Simulation summary

At the rev-vdW-DF2//r2SCAN+rVV10 level, the reaction CoCp(CO)2 → Co(C5H5)(CO)* + CO (CoCp(CO)2 = dicarbonyl(cyclopentadienyl)cobalt) on amorphous HfO2 with 6.7 OH per nm² (1.19 nm² cell) (remark: r2SCAN+rVV10 missed its lab check on barriers; a higher saddle may lie on the way; one patch of a glass that a learned potential made; other bonds change too; the saddle may be that of another motion) shows a ΔE‡ (from the adsorbed state) of 1.69 eV and a transition-state energy referenced to the reactants at infinite separation of 0.90 eV.
According to rev-vdW-DF2//r2SCAN+rVV10, the reaction Co(CO)3(NO) → Co(CO)2(NO)* + CO* on pristine TiN(100) (surface cell area 1.16 nm²) (remark: r2SCAN+rVV10 missed its lab check on barriers; from a constrained structure, not a true saddle; its electronic state is in doubt; the adsorbed molecule has a nearly broken bond) has a ΔE‡ (from the adsorbed state) of 0.77 eV.